Computed values

Q: What does HSEsol give for Zr_Sb in famatinite-type Cu₃SbSe₄ (1 in 4)?
A: The electronic DOS in a window of about ±0.4 eV centered on the Fermi energy is 0.264 states/eV per atom.